{"compound": "GaN", "system": "Mg–F complex (Mg_Ga–F_i), charge -1, spin 1/2, about Cs symmetry, nucleus: Ga with 4 N at 1.95 to 1.96 Å, 1.95 Å from the atom with the most spin, mean of 2 alike", "method": "DFT-HSE06", "⁶⁹Ga nuclear quadrupole coupling eQV_zz/h [MHz]": 18.6, "EFG asymmetry parameter η": 0.62, "Voronoi spin population of the atom [electrons]": -0.007, "atomic s spin population ρ_s (PAW sphere) [electrons]": -0.004, "l = 1 component of the spin population in the atom's PAW sphere [electrons]": -0.010, "d-orbital spin population in the atom's PAW sphere [electrons]": 0.004}